Formula & Symmetry & System & Functional & Remark & Result \\
\hline
Sn$_{2}$Ge$_{3}$Si$_{3}$ & #8 & -2.4% uniaxial strain along [100] & GFN1-xTB (tight binding) & - & strain-induced change in total energy 4.422 meV atom⁻¹; uniaxial normal stress (compression negative) -2.259 GPa \\
Mn$_{3}$FeSi$_{4}$ & #146 & +2% uniaxial strain along [0001], other dimensions held & DFT-PBE & doubtful & strain-induced change in total energy 5.279 meV atom⁻¹ \\
AlBN$_{2}$ & #6 & -1.2% biaxial strain in the (001) plane & rev-vdW-DF2 & - & strain-induced change in total energy 3.123 meV atom⁻¹; mean in-plane normal stress in the tension-positive convention -4.273 GPa \\
In$_{3}$GaSe$_{2}$S$_{2}$ & #160 & +2.4% biaxial strain in the (0001) plane, other dimensions held & rev-vdW-DF2 & - & strain-induced change in total energy 8.102 meV atom⁻¹; mean in-plane normal stress in the tension-positive convention 1.992 GPa \\
Si$_{3}$GeSn$_{2}$ & #44 & +0.5% biaxial strain in the (001) plane & DFT-PBEsol & - & strain-induced change in total energy 0.402 meV atom⁻¹; mean in-plane normal stress in the tension-positive convention 0.557 GPa \\
ZnCdSeTe & P3m1 & +2% biaxial strain in the (11-20) plane & PET-OMAD-S (machine-learned potential) & - & strain-induced change in total energy 5.649 meV atom⁻¹; mean in-plane normal stress in the tension-positive convention 1.609 GPa \\
PdNiAgIn2 & P3m1 & +0.75% biaxial strain in the (0001) plane & MACE-MPA-0 (machine-learned potential) & - & strain-induced change in total energy 1.130 meV atom⁻¹; mean in-plane normal stress in the tension-positive convention 1.271 GPa \\
TaMo$_{3}$S$_{5}$Se$_{3}$ & #156 & +2% biaxial strain in the (0001) plane & PET-OMat-S+D3(BJ) (machine-learned potential) & - & strain-induced change in total energy 11.15 meV atom⁻¹; mean in-plane normal stress in the tension-positive convention 4.728 GPa \\
GeSi2O6 & C222 & -1% biaxial strain in the (001) plane & PET-OMat-S+D3(BJ) (machine-learned potential) & - & strain-induced change in total energy 0.997 meV atom⁻¹; mean in-plane normal stress in the tension-positive convention -1.102 GPa \\
InGaO$_{3}$ & #8 & +2% uniaxial strain along [010], other dimensions held & DFT-PBE & - & strain-induced change in total energy 3.196 meV atom⁻¹; uniaxial normal stress (compression negative) 4.272 GPa \\
La2Zr2O7 & Fd-3m & +1% uniaxial strain along [111], other dimensions held & DFT-PBEsol & - & strain-induced change in total energy 1.149 meV atom⁻¹; uniaxial normal stress (compression negative) 2.869 GPa \\
tetragonal BaTiO$_{3}$ & #99 & +2% biaxial strain in the (110) plane, other dimensions held & BLYP & doubtful: it relaxed to a cell whose proportions differ from the given one's by over 8% & strain-induced change in total energy 6.874 meV atom⁻¹; mean in-plane normal stress in the tension-positive convention 3.931 GPa \\